Sn2Ge2Se3Te [P4/mmm], at 0.5 GPa by WC => V/N 25.0 Å^3/atom
trigonal B2NAs [P-3m1] by LDA => V/N 11.3 Å^3/atom